Simulation summary

crystal & system & theory & remark & log10 of the net rate per site in s⁻¹ at 150 °C, for this reaction in the absence of competing ones & log10 of the net rate per site in s⁻¹ at 250 °C, for this reaction in the absence of competing ones & log10 of the net rate per site in s⁻¹ at 350 °C, for this reaction in the absence of competing ones \\
\hline
clean (111) facet of Cu & reaction [C5H9O2]* + Ru(tmm)(CO)3 → [C5H9O2]Ru(tmm)(CO)2* + CO (Ru(tmm)(CO)3 = tricarbonyl(trimethylenemethane)ruthenium) at a full inhibitor layer of pivalic acid (bound by tBuCOOH → C5H9O2* + ½ H2; 3.4 per nm²), 1.48 nm² cell, gas at 10 Pa & transition-state theory on r2SCAN+rVV10 & not checked against measurements; a higher saddle may lie on the way; an unconfirmed saddle; with estimated vibrations & -28.0 & -22.8 & -19.2 \\